Simulation summary

According to a thermal average over PBEsol's bands (fitted to HSE06's), Sr3CaO4 [No. 65] (carriers: electrons) has a m*_cond (electrons, HSE06 bands) of 0.576 m0.
According to r²SCAN+rVV10, from the optical spectrum, NaHf3S6 [No. 12] (wavelength: 633, thickness: 10) has a Drude plasma energy ħω_p of 2.81 eV.
At the DFT (r2SCAN) level, ilmenite-type MgGeO3 [No. 148] shows a r2SCAN phonon thermal conductivity in the a direction at 300 K from Boltzmann transport theory of 18.23 W/(m·K), a BTE-calculated b-direction phonon thermal conductivity κph at 300 K in r2SCAN of 18.23 W/(m·K), a lattice thermal conductivity κL in the c direction at 300 K from the phonon BTE with the r2SCAN functional of 14.46 W/(m·K), a Λ at κ_cum/κL = 0.5 (r2SCAN phonon BTE, 300 K) of 68.5 nm, a r2SCAN-BTE orientationally averaged lattice thermal conductivity at 300 K in the isotopically pure limit of 17.43 W/(m·K) and a proportion of heat-carrying phonon scattering due to four-phonon interactions in an r2SCAN BTE calculation at 300 K of 3.0 %.
According to ensemble Monte Carlo (on r²SCAN's valleys corrected by HSE06), TiSn2O6 [P42/mnm] has a mean electron velocity over the first 50 nm of travel (E = 100 kV/cm) of 0.67 10⁷ cm/s and an electron drift velocity at 100 kV/cm of 0.70 10⁷ cm/s.
According to r²SCAN+U, Fe4(PO4)3 [No. 9] has a compression modulus of 122 GPa.
According to DFT (r2SCAN), ScNiRhSi3 [No. 139] has an intrinsic resistivity at 300 K of 39 μΩ-cm.
At the DFT (r2SCAN) level, the (131) surface of Fe5Pd [Cmmm] shows a surface energy γ of 2.2 J m-2.
At the Boltzmann equation in r²SCAN+U, with Ga's mass set to 54.9 level, wolframite-type GaTaO4 (temperature: 300, grain: 50, mass of: Ga, mass: 54.9) shows an orientation-averaged lattice thermal conductivity κ_lat with boundary scattering in 50 nm grains and a modified mass for one element (r²SCAN+U, BTE, T = 300 K) of 5.26 W/(m·K).
At the r²SCAN+rVV10 level, Zr3SnO8 [No. 121] shows a calculated Eg of 4.4 eV.
At the DFT (r2SCAN) level, NbCuGe [No. 129] shows a Drude momentum relaxation time of electrons at 300 K in r2SCAN, with any spin-orbit coupling correction included of 27.6 fs, a phonon contribution to the resistivity at 77 K from Ziman's formula with the r2SCAN functional and any spin-orbit coupling (SOC) correction of 4.04 μΩ-cm, a plasma frequency (r2SCAN, with any SOC correction) of 2.50 eV, a d ln ρe-ph/dT at T = 300 K (r2SCAN, SOC-corrected where applicable) of 0.369 % per K, a ratio of the largest to the smallest principal resistivity of 1.40 and a ρph(300 K) along the most conductive axis of 22.91 μΩ-cm.
According to r²SCAN+DMFT at 600 K with a fixed double counting, paramagnetic, with an assumed rate for phonons, Fe5Ga2Si [No. 12] (double counting: fixed, bands: r2scan, kelvin: 600) has a DMFT resistivity at 600 K of 117 μΩ-cm.
According to DFT (r2SCAN), MnFe5Ge3 [No. 162] (remark: the magnetic order is undecided) has a max. atomic moment of 3.43 μ_B, a magnetic polarization J of 1.16 T, an absolute DOS spin polarization at EF of 43 % and an energy advantage of parallel spin alignment over the best alternative arrangement of -18 meV per magnetic atom.
According to hybrid DFT (HSE06), CaTb2S4 [Fd-3m] (remark: 4f levels left out) has a calculated Eg of 3.4 eV.
At the r²SCANh level, Mg2Si2Sb3P [No. 5] (remark: without LO-TO splitting) shows a highest optical phonon frequency at Γ of 440 cm-1.
According to DFT (r2SCAN), BaRh2Ga3(120) [No. 63] has a vacuum work function of 3.1 eV.
According to r²SCANh, SrTi5O11 [No. 14] has a net magnetic moment μ of 0.0 μ_B/atom.
According to HSE06 with spin-orbit coupling where it matters, over all directions, SrZn2O3 [No. 71] has a me* of 0.32 m0.
At the r²SCAN, from the Fermi surface level, CuAl2-type Ta2Ni shows a ⟨ħω_p⟩ of 3.92 eV.
At the hybrid DFT (HSE06) level, BeZnSn2As4 [No. 82] shows a calculated smallest direct gap of 1.16 eV, a calculated energy gap including spin-orbit interaction of 1.04 eV, a volumetric mass density of 5.35 g/cm^3 and a formation energy ΔEcp relative to the most competing phases of 7 meV atom⁻¹.
At the DFT (r2SCAN) level, AuSi(10-11) [No. 194] shows a surface energy γ of 0.3 J m-2.
According to DFT (r2SCAN), YCoGa3Ge(010) [No. 63] (spin-unpolarized) has a vacuum work function of 4.2 eV.
According to Boltzmann equation in PET-MAD, on a structure that the potential relaxed and DFT didn't, MgHg4Te5 [No. 119] (temperature: 300) (remark: without scattering by electrons) has a κL along b at 300 K (BTE, MLIP) of 1.09 W/(m·K) and a c-axis κ_lat at 300 K from Boltzmann transport with a machine-learned force field of 1.02 W/(m·K).
According to DFT (r2SCAN), HfFe6Ge6-type GdMn6Ge6(10-11) has a surface energy γ of 1.3 J m-2.
According to DFT (r2SCAN), Y2(CN2)3 [No. 167] has a net magnetic moment μ of 0.0 μ_B/atom.